DFT results

| formula | symmetry | system | method | result |
|---|---|---|---|---|
| Sn$_3$Pt$_2$IrY$_3$ | #189 | (11$\bar{2}$1) surface | r2SCAN | adsorption energy of whole CH4 in r2SCAN -0.19 eV; energy of CH4's fragments side by side in r2SCAN 0.11 eV |
| (2 0 1) NdNi2As2 surface | Pnma, #62 | - | r2SCAN | adsorption energy of whole CH4 in r2SCAN -0.24 eV |